crystal  space group  method  enthalpy of formation [eV atom⁻¹]
Hg5Sn3  Cmcm  r²SCAN  0.1
YScSb2  P4/mmm  r²SCAN  -1.2